With optPBE-vdW, we obtain for CdMnO3 (I4/mcm) (remark: not the ground state) a magnetic moment of 0.60 μB per atom.
Calculations on AgC4N3 (Ima2) (-0.8% biaxial strain in the (010) plane) with TASK yield a computed band gap of 4.02 eV.
Calculations on Na2LiMnH6 (P-3m1) with MN15-L yield a largest spin moment on one atom of 3.866 μB.
With mBJ, we obtain for Mg3CrO6 (R3) a median energy of the optical transitions of 3.243 eV.
Calculations on alpha-Ta2C (P-3m1) with DFT-HSE06 yield an elastic constant C13 of 146.1 GPa, an elastic constant C33 of 546.0 GPa, an elastic constant C44 of 136.1 GPa, a Poisson's ratio (Hill average) of 0.272, a longitudinal speed of sound in a polycrystal of 5.637 km/s and a transverse speed of sound in a polycrystal of 3.156 km/s.
Calculations on ZrTiVN3 (P3m1) with PET-OMat-S (machine-learned potential) (remark: without LO-TO splitting) yield a highest zone-center phonon of 564 cm⁻¹.
With revTPSS, we obtain for 4H-Ag (-1% uniaxial strain along [0001]) a density of states within about 0.2 eV of the Fermi level of 0.270 states/eV per atom and a mean Fermi velocity of 13.63 10⁵ m/s.
Calculations on InGaAl5N7 (R3m) with DFT-PBEsol yield a bulk modulus of 186 GPa.
Calculations on BaSnCuSe3 (P21/m) (-1% biaxial strain in the (010) plane) with DFT-r2SCAN yield a longest distance from Se to its first shell of neighbours of 2.897 Å and a strain normal to the (010) plane of 0.676 %.
With DFT (LDA), we obtain for Zr3Rh4Ni (P4/mmm) (remark: doubtful: the average over energy may be far from the value at the Fermi level itself, and can even change the other way) a density of states within about 0.2 eV of the Fermi level of 0.590 states/eV per atom.
Calculations on LaAu2SbAs (P4/nmm) with DFT-PBEsol yield a formation energy of -0.59 eV per atom.
Calculations on GdIn2 (P6/mmm) with LDA (VWN) yield a computed band gap of 0.00 eV.
Calculations on ordered GaSe0.625S0.375 (P3m1) (+1% biaxial strain in the (0001) plane) with r2SCAN+D3(BJ) yield an energy relative to the unstrained cell of 1.760 meV/atom.
Calculations on Nb3WC2N2 (P3m1) with DFT-HSE06 yield a computed band gap of 0.00 eV.
Calculations on Ta4CoW5 (P4/mmm) with DFT-PBEsol yield a computed band gap of 0.00 eV.
With DFT-HSE06, we obtain for BaPb2P2O8 (R3m) a volume of 14.3 Å³ per atom.